First-principles data

MgRuNiAl (space group F-43m), (110) surface, 4.2 Å film
functional: r2SCAN
surface energy: 1.81 J/m²

TaNb4Ga3 (space group I4/mcm, no. 140), (101) surface plane, film thickness 9.1 Å
functional: PET-OMAD-S (machine-learned potential)
surface energy: 2.18 J/m²

Au5Ag2Cu (space group I4/mmm), (100) surface, 4.0 Å film
functional: PET-OMAD-S (machine-learned potential)
surface energy: 1.28 J/m²

MgIrGe (space group P-62m), (10-10) surface, 17.1 Å film
functional: PBEsol
surface energy: 1.73 J/m²

SrCu2Si2 (space group I4/mmm, no. 139), (100) surface plane, film thickness 4.1 Å
functional: PBEsol
surface energy: 1.18 J/m²

Ba2PdPH (space group P21/m), (010) surface, 8.8 Å film
functional: MS2
remark: doubtful: it includes the strain energy of another functional's geometry
surface energy: 0.54 J/m²

V3Mo (space group Cmcm, no. 63), (110) surface plane, film thickness 14.6 Å
functional: SevenNet-l3i5 (machine-learned potential)
surface energy: 3.01 J/m²

Na2Ta2SeS3 (space group P3m1), (11-20) surface, 6.8 Å film
functional: HSE06
remark: doubtful: it includes the strain energy of another functional's geometry
surface energy: 1.23 J/m²

HfTaSi2C4 (space group P3m1), (11-20) surface, 4.9 Å film
functional: r²SCAN+SOC
remark: doubtful: it includes the strain energy of another functional's geometry
surface energy: 2.01 J/m²

HfCuSiAs (space group P4/nmm), (100) surface, 7.2 Å film
functional: HSE06
remark: doubtful: it includes the strain energy of another functional's geometry
surface energy: 1.83 J/m²

ordered Cd0.8Hg0.2Se (space group R3m, no. 160), (11-20) surface plane, film thickness 8.6 Å
functional: Stillinger-Weber (force field)
surface energy: 0.73 J/m²

wurtzite BP (space group P6_3mc, no. 186), (10-10) surface plane, film thickness 13.8 Å
functional: r²SCAN+D4
remark: doubtful: it includes the strain energy of another functional's geometry
surface energy: 1.80 J/m²

YAu3 (space group Pmmn, no. 59), (001) surface plane, film thickness 15.3 Å
functional: HSE06
remark: doubtful: it includes the strain energy of another functional's geometry
surface energy: 1.32 J/m²

ordered CoGa0.8Al0.2 (space group P4/mmm, no. 123), (110) surface plane, film thickness 4.0 Å
functional: HSEsol
remark: doubtful: it includes the strain energy of another functional's geometry
surface energy: 1.23 J/m²

Ag2CdSiS4 (space group I-42m, no. 121), (100) surface plane, film thickness 8.3 Å
functional: r2SCAN
surface energy: 0.81 J/m²

TiNbNi (space group Ima2, no. 46), (010) surface plane, film thickness 6.1 Å
functional: r2SCAN
surface energy: 2.43 J/m²

V2MoFe (space group Fm-3m, no. 225), (110) surface plane, film thickness 8.3 Å
functional: HISS+SOC
remark: doubtful: it includes the strain energy of another functional's geometry
surface energy: 3.46 J/m²

NaReO4 (space group I41/a), (001) surface, 8.7 Å film
functional: r2SCAN
surface energy: 0.24 J/m²

TiRh2Al (space group I4/mmm), (100) surface, 6.2 Å film
functional: PET-MAD-S 1.6 (machine-learned potential)
surface energy: 2.12 J/m²

Sc3AsTe (space group P21/m), (010) surface, 7.9 Å film
functional: r²SCAN+rVV10
surface energy: 1.38 J/m²

K2NaIrH6 (space group Fm-3m, no. 225), (110) surface plane, film thickness 5.7 Å
functional: HSE06
surface energy: 0.42 J/m²

Mn2Ta2O7 (space group C2/m, no. 12), (110) surface plane, film thickness 10.5 Å
functional: r2SCAN
remark: not the ground state
surface energy: 0.71 J/m²

La3Pt2NiZnSn2 (space group Amm2, no. 38), (010) surface plane, film thickness 6.5 Å
functional: HSEsol
remark: doubtful: it includes the strain energy of another functional's geometry
surface energy: 1.14 J/m²

Y3Ag2Al (space group P-3m1, no. 164), (10-10) surface plane, film thickness 4.4 Å
functional: PET-OMat-S (machine-learned potential)
surface energy: 0.98 J/m²